Compound & System & Functional & Remark & Cl–Al bond length [Å] & r(Cl_ads–Hf_surf) [Å] & Accepted H-bond length (H···acceptor, O donor) [Å] & z coordinate relative to the highest non-hydrogen atom of the slab without adsorbate [Å] \\
\hline
hydroxylated monoclinic HfO2(-111), with 2.3 terminal OH and 2.3 bridging OH per nm² & Cl atom (bonded to Al, and to Hf of the surface; accepting an H bond from O) of intact adsorbed AlMeCl2, coverage 0.76 per nm² & r2SCAN+rVV10 & a bond of the surface opens & 2.36 & 2.66 & 2.25 & 0.6 \\